Simulation summary

Q: What does r2SCAN give for triclinic O₁₂Y₄Zr₃ (space group P1, No. 1)?
A: The mean phonon frequency (Y) is 196 cm-1, the mean phonon frequency (Zr) is 218 cm-1 and the mean phonon frequency (O) is 422 cm-1.

Q: What does r2SCAN give for cubic FeGa₁₂U₄ (space group Im3̄m, No. 229)?
A: The mean phonon frequency (U) is 107 cm-1, the mean phonon frequency (Fe) is 200 cm-1 and the mean phonon frequency (Ga) is 144 cm-1.

Q: What does r2SCAN give for cubic CHf₄N₃ (space group Pm3̄m, No. 221)?
A: The mean phonon frequency (Hf) is 143 cm-1, the mean phonon frequency (C) is 587 cm-1 and the mean phonon frequency (N) is 494 cm-1.

Task: estimate the r2SCAN result for orthorhombic B₂Ir₂La (space group Fddd, No. 70).
Answer: mean phonon frequency (La) 102 cm-1, mean phonon frequency (Ir) 142 cm-1 and mean phonon frequency (B) 510 cm-1

Q: What does r2SCAN give for half-Heusler MgNiSb?
A: The mean phonon frequency (Mg) is 237 cm-1, the mean phonon frequency (Ni) is 167 cm-1 and the mean phonon frequency (Sb) is 128 cm-1.

Q: What does r2SCAN give for tetragonal AsCa₄OP (space group I4mm, No. 107)?
A: The mean phonon frequency (Ca) is 181 cm-1, the mean phonon frequency (As) is 129 cm-1, the mean phonon frequency (P) is 200 cm-1 and the mean phonon frequency (O) is 359 cm-1.

Task: estimate the r2SCAN+rVV10 result for monoclinic Cl₂H₈MnN₄ (space group C2/m, No. 12).
Answer: mean phonon frequency (Mn) 160 cm-1, mean phonon frequency (N) 625 cm-1, mean phonon frequency (H) 1793 cm-1 and mean phonon frequency (Cl) 136 cm-1

Q: What does r2SCAN give for Ca2LuNbO6 (space group P21/c)?
A: The mean phonon frequency (Ca) is 206 cm-1, the mean phonon frequency (Lu) is 139 cm-1, the mean phonon frequency (Nb) is 251 cm-1 and the mean phonon frequency (O) is 403 cm-1.

Task: estimate the r2SCAN+U result for triclinic BaFe₂O₈P₂ (space group P1, No. 1).
Answer: mean phonon frequency (Ba) 83 cm-1, mean phonon frequency (Fe) 199 cm-1, mean phonon frequency (P) 636 cm-1 and mean phonon frequency (O) 497 cm-1

Task: estimate the r2SCAN+rVV10 result for tetragonal Cu₂GaMnTe₄ (space group I4̄2m, No. 121).
Answer: mean phonon frequency (Cu) 134 cm-1, mean phonon frequency (Mn) 166 cm-1, mean phonon frequency (Ga) 156 cm-1 and mean phonon frequency (Te) 112 cm-1

Task: estimate the r2SCAN result for orthorhombic TlHCO₂ (space group Pnna, No. 52).
Answer: mean phonon frequency (Tl) 49 cm-1, mean phonon frequency (H) 1579 cm-1, mean phonon frequency (C) 881 cm-1 and mean phonon frequency (O) 422 cm-1

Task: estimate the r2SCAN+rVV10 result for monoclinic FeRbS₂ (space group C2/c, No. 15).
Answer: mean phonon frequency (Rb) 71 cm-1, mean phonon frequency (Fe) 218 cm-1 and mean phonon frequency (S) 226 cm-1